Q: What does DFT-PBEsol give for Co5ZnO8 (space group #216)?
A: The density is 6.304 g/cm^3, the average nearest-neighbor distance ⟨d_NN⟩ is 1.902 Å, the lattice parameter along the a axis is 8.012 Å and the average distance from Co to its 4 nearest neighbors is 1.900 Å.

Q: What does DFT-PBE give for In2SbAs (space group #115)?
A: The density is 5.363 g/cm^3, the average nearest-neighbor distance ⟨d_NN⟩ is 2.749 Å, the average distance from Sb to its 4 nearest neighbors is 2.840 Å and the average distance from As to its 4 nearest neighbors is 2.718 Å.

Q: What does DFT-PBEsol give for HfZr2W3N6 (space group #143)?
A: The density is 12.09 g/cm^3, the average nearest-neighbor distance ⟨d_NN⟩ is 2.110 Å, the lattice parameter along the a axis is 5.203 Å, the unit-cell parameter c is 5.841 Å, the average distance from Zr to its 3 nearest neighbors is 2.164 Å and the average distance from Hf to its 3 nearest neighbors is 2.087 Å.

Q: What does DFT-PBE give for La2ScTiO6 (space group #87)?
A: The density is 6.025 g/cm^3, the average nearest-neighbor distance ⟨d_NN⟩ is 2.115 Å, the lattice parameter along the a axis is 5.622 Å, the unit-cell parameter c is 8.139 Å, the average distance from Ti to its 6 nearest neighbors is 2.010 Å and the average distance from Sc to its 6 nearest neighbors is 2.086 Å.

Q: What does DFT-PBE give for CuAg2TaS2Te2 (space group Cmm2)?
A: The density is 5.695 g/cm^3, the average nearest-neighbor distance ⟨d_NN⟩ is 2.459 Å, the lattice parameter along the a axis is 8.476 Å, the b lattice parameter is 9.169 Å, the unit-cell parameter c is 5.850 Å and the average distance from Cu to its 6 nearest neighbors is 2.623 Å.

Q: What does DFT-PBE give for NaLiMg2V2O8 (space group Amm2)?
A: The density is 3.117 g/cm^3, the average nearest-neighbor distance ⟨d_NN⟩ is 1.825 Å, the lattice parameter along the a axis is 6.591 Å, the b lattice parameter is 5.680 Å, the unit-cell parameter c is 8.777 Å and the average distance from Li to its 4 nearest neighbors is 2.136 Å.

Q: What does DFT-PBEsol give for Hf2GeSi3N8 (space group Cm)?
A: The density is 7.102 g/cm^3, the average nearest-neighbor distance ⟨d_NN⟩ is 1.864 Å, the lattice parameter along the a axis is 10.11 Å, the b lattice parameter is 5.821 Å, the unit-cell parameter c is 6.046 Å and the interaxial angle β in the conventional cell is 124.6 °.

Task: estimate the DFT-PBE result for Ga7P4Sb3 (space group R3).
Answer: density 4.764 g/cm^3, average nearest-neighbor distance ⟨d_NN⟩ 2.452 Å, lattice parameter along the a axis 10.84 Å, unit-cell parameter c 10.04 Å and average distance from P to its 4 nearest neighbors 2.416 Å

Q: What does DFT-PBE give for Zn5S3Se2 (space group #8)?
A: The density is 4.496 g/cm^3, the average nearest-neighbor distance ⟨d_NN⟩ is 2.380 Å, the lattice parameter along the a axis is 13.04 Å, the b lattice parameter is 3.931 Å, the unit-cell parameter c is 9.626 Å and the interaxial angle β in the conventional cell is 119.6 °.

Task: estimate the DFT-PBE result for KNa3Au8 (space group #156).
Answer: density 10.76 g/cm^3, average nearest-neighbor distance ⟨d_NN⟩ 2.967 Å, lattice parameter along the a axis 5.638 Å, unit-cell parameter c 9.439 Å, average distance from K to its 16 nearest neighbors 3.398 Å and average distance from Na to its 16 nearest neighbors 3.359 Å

Task: estimate the DFT-r2SCAN result for Cd2SiGeAs4 (space group I-4).
Answer: density 5.265 g/cm^3, average nearest-neighbor distance ⟨d_NN⟩ 2.447 Å, lattice parameter along the a axis 5.954 Å, unit-cell parameter c 11.13 Å, average distance from Si to its 4 nearest neighbors 2.366 Å and average distance from Ge to its 4 nearest neighbors 2.448 Å

Q: What does DFT-PBEsol give for Al4PSb3 (space group #121)?
A: The density is 3.906 g/cm^3, the average nearest-neighbor distance ⟨d_NN⟩ is 2.500 Å, the lattice parameter along the a axis is 5.991 Å, the unit-cell parameter c is 11.94 Å and the average distance from Sb to its 4 nearest neighbors is 2.660 Å.

Task: estimate the DFT-PBEsol result for Sn6SiGeO16 (space group #71).
Answer: density 6.588 g/cm^3, average nearest-neighbor distance ⟨d_NN⟩ 1.940 Å, lattice parameter along the a axis 6.573 Å, b lattice parameter 6.592 Å, unit-cell parameter c 12.44 Å and average distance from Ge to its 6 nearest neighbors 1.915 Å

Task: estimate the rev-vdW-DF2 result for SiGe3P4Br4 (space group C2).
Answer: density 3.395 g/cm^3, average nearest-neighbor distance ⟨d_NN⟩ 2.268 Å, lattice parameter along the a axis 7.953 Å, b lattice parameter 11.63 Å, unit-cell parameter c 7.491 Å and interaxial angle β in the conventional cell 103.3 °

Q: What does DFT-PBEsol give for InGaTe5 (space group #82)?
A: The density is 6.157 g/cm^3, the average nearest-neighbor distance ⟨d_NN⟩ is 2.736 Å, the lattice parameter along the a axis is 7.925 Å, the unit-cell parameter c is 7.064 Å, the average distance from Ga to its 4 nearest neighbors is 2.664 Å and the average distance from In to its 4 nearest neighbors is 2.813 Å.

Task: estimate the DFT-r2SCAN result for Na2H6SeSO10 (space group #1).
Answer: density 2.420 g/cm^3, average nearest-neighbor distance ⟨d_NN⟩ 1.343 Å, lattice parameter along the a axis 5.537 Å, b lattice parameter 5.584 Å, unit-cell parameter c 8.050 Å and average distance from S to its 4 nearest neighbors 1.490 Å

Task: estimate the DFT-PBE result for beta-tantalum heminitride.
Answer: density 15.43 g/cm^3, average nearest-neighbor distance ⟨d_NN⟩ 2.157 Å, lattice parameter along the a axis 5.317 Å, unit-cell parameter c 4.959 Å and average distance from Ta to its 3 nearest neighbors 2.166 Å
Experiment gives Ta2N (P-31m) a = 5.255, c = 4.919 Å (trigonal). Experiment gives Ta2N (phase not stated) a density of 15.42 g/cm³ (300 K).

Task: estimate the DFT-PBEsol result for Mg3CdZn2S6 (space group #5).
Answer: density 3.239 g/cm^3, average nearest-neighbor distance ⟨d_NN⟩ 2.395 Å, lattice parameter along the a axis 5.558 Å, b lattice parameter 16.87 Å, unit-cell parameter c 5.558 Å and interaxial angle β in the conventional cell 90.02 °

Task: estimate the DFT-PBE result for Cu6In3AlGa2O12 (space group #162).
Answer: density 5.932 g/cm^3, average nearest-neighbor distance ⟨d_NN⟩ 1.925 Å, lattice parameter along the a axis 5.480 Å, unit-cell parameter c 11.67 Å, average distance from Ga to its 6 nearest neighbors 2.085 Å and average distance from Al to its 6 nearest neighbors 1.999 Å

Q: What does DFT-PBE give for Y4P2SeS2 (space group #111)?
A: The density is 3.421 g/cm^3, the average nearest-neighbor distance ⟨d_NN⟩ is 2.703 Å, the lattice parameter along the a axis is 6.496 Å, the unit-cell parameter c is 6.451 Å, the average distance from Se to its 4 nearest neighbors is 2.824 Å and the average distance from S to its 4 nearest neighbors is 2.712 Å.

Task: estimate the DFT (LDA) result for CsInF3 (space group #225).
Answer: density 5.308 g/cm^3, average nearest-neighbor distance ⟨d_NN⟩ 2.343 Å, lattice parameter along the a axis 9.136 Å and average distance from In to its 6 nearest neighbors 2.284 Å

Q: What does DFT-r2SCAN give for InGa3Sb4 (space group #215)?
A: The density is 5.540 g/cm^3, the average nearest-neighbor distance ⟨d_NN⟩ is 2.689 Å, the lattice parameter along the a axis is 6.241 Å, the average distance from In to its 4 nearest neighbors is 2.791 Å and the average distance from Ga to its 4 nearest neighbors is 2.674 Å.

Q: What does DFT-PBE give for W3SiGe5 (space group #42)?
A: The density is 11.49 g/cm^3, the average nearest-neighbor distance ⟨d_NN⟩ is 2.671 Å, the lattice parameter along the a axis is 4.702 Å, the b lattice parameter is 14.11 Å, the unit-cell parameter c is 8.211 Å and the average distance from Si to its 10 nearest neighbors is 2.716 Å.

Task: estimate the DFT-PBEsol result for HfZr5N6O3 (space group #8).
Answer: density 7.146 g/cm^3, average nearest-neighbor distance ⟨d_NN⟩ 2.121 Å, lattice parameter along the a axis 13.41 Å, b lattice parameter 3.292 Å, unit-cell parameter c 8.188 Å and interaxial angle β in the conventional cell 99.75 °